Calculated properties

r²SCAN+rVV10 predicts that the ligand transfer F* + SiCl(CH3)3 → Cl* + SiF(CH3)3, which hands Cl to a top Zn atom (originally bonded to 4 F and 1 O) on fluorinated hexagonal wurtzite (P6_3mc) ZnO(10$\bar{1}$0) with 11.9 F/nm² (1.34 nm² cell) (remark: the surface is metastable, as it has a lower form) has a Cl-Zn distance of the newly formed bond in the product of 2.29 Å.